DFT (PBEsol) run on calcium fluoride (CaF2) in Fm-3m, -2% biaxial strain in the (001) plane finished: energy relative to the unstrained structure = 7.317 meV atom⁻¹, average in-plane normal stress (+ tensile, − compressive) = -3.954 GPa
r2SCAN+D3(BJ) run on ordered ZnTe0.25Se0.75 in P-43m, at 4 GPa finished: calculated Eg = 1.80 eV
DFT (PBEsol) run on CaMnSSe in Cm, +0.8% uniaxial strain along [100] finished: total magnetic moment per atom = 0.00 Bohr magnetons per atom
HSE06@PBE run on spinel CdIn2O4 in Fd-3m, -2% biaxial strain in the (110) plane finished: calculated Eg = 2.32 eV
DFT (PBE) run on Li9Pb4 in P63/mmc finished: D(E) averaged from about 0.4 eV below to about 0.4 eV above EF = 0.271 states/eV per atom
PET-OMAD-S+D3(BJ) (machine-learned potential) run on TeSe5 in C2, at 4.5 GPa finished: V/N = 21.7 Å^3/atom
PET-OMat-S (machine-learned potential) run on RuNi2Al6 in P-3m1 finished: V/N = 15.8 Å^3/atom
DFT (LDA) run on TaVS5 in Pmm2 finished: V/N = 19.9 Å^3/atom
PET-OMAD-S (machine-learned potential) run on CoNiSi4 in R-3m finished: V/N = 12.7 Å^3/atom
rev-vdW-DF2 run on W2Mo2SeTe7 in Pm finished: formation enthalpy = -0.20 eV per atom
DFT (PBEsol) run on fcc nickel, spins ferromagnetic finished: cell parameter a = 3.460 Å, density = 9.415 g/cm^3, avg. NN distance rNN = 2.446 Å; vs experiment: Ni (cubic, Fm-3m): a = 3.52 Å (300 K), density = 8.9 g/cm³ (293 K)
DFT (r2SCAN) run on B2 rhodium aluminide, at 2.5 GPa finished: D(E) averaged from about 0.2 eV below to about 0.2 eV above EF = 0.247 states/eV per atom, Fermi velocity averaged over the Fermi surface = 6.101 10⁵ m/s